A neutral Cs vacancy (11-fold site) in Cs3CdBr5 (I4/mcm) (36-atom cell) was studied in LDA, where its net spin magnetic moment per cell equals 0.998 μB and its largest on-site spin moment equals 0.177 μB.